Computed values

compound  space group  method  result
cubic PuOs<sub>2</sub>  Fd-3m, #227  DFT (r2SCAN)  intraband plasma frequency 2.87 eV; r.m.s. Fermi speed 1.70 ×10⁵ m/s; electrical resistivity times electron MFP 12.4 ×10⁻¹⁶ Ω m²; current spin polarization -3 %
Mg2NiIn  P4/mmm  DFT (r2SCAN)  intraband plasma frequency 6.53 eV; r.m.s. Fermi speed 8.90 ×10⁵ m/s; electrical resistivity times electron MFP 11.8 ×10⁻¹⁶ Ω m²
Sc4PdZnGa2  No. 166  DFT (r2SCAN)  intraband plasma frequency 3.25 eV; r.m.s. Fermi speed 4.13 ×10⁵ m/s; electrical resistivity times electron MFP 20.3 ×10⁻¹⁶ Ω m²; lowest Drude plasma frequency 3.18 eV; ω<sub>p</sub>,max 3.38 eV; ρ × λ (best axis) 19.0 ×10⁻¹⁶ Ω m²
CaRh2B2  Fddd  DFT (r2SCAN)  intraband plasma frequency 2.32 eV; r.m.s. Fermi speed 4.39 ×10⁵ m/s; electrical resistivity times electron MFP 41.9 ×10⁻¹⁶ Ω m²; lowest Drude plasma frequency 1.81 eV; ω<sub>p</sub>,max 2.61 eV; ρ × λ (best axis) 33.2 ×10⁻¹⁶ Ω m²